Computed values

* Pb2KPCl2 (P-6m2), pressurized to 2 GPa: PET-MAD-S 1.6 (machine-learned potential) (remark: without LO-TO splitting) highest Γ-point phonon frequency 250 cm^-1
* L12 FePd3: DFT-PBEsol lowest optical phonon frequency at Γ (imaginary shown as negative) 135.3 cm^-1
* W4Se7S (Cm), -1% biaxial strain in the (001) plane: PBE+D3(BJ) calculated E_gap 0.79 eV
* NbWS2Se2 (P3m1): DFT (LDA) D(E) averaged from about 0.2 eV below to about 0.2 eV above E_F 0.469 states/eV per atom